| compound | symmetry | system | method | E_strain [meV/atom] | uniaxial stress σ (positive in tension) [GPa] |
|---|---|---|---|---|---|
| CoNiSi4 | P4/mmm | under uniaxial strain of -2.25% in the [100] direction, other dimensions fixed | GFN1-xTB (tight binding) | 4.492 | -4.707 |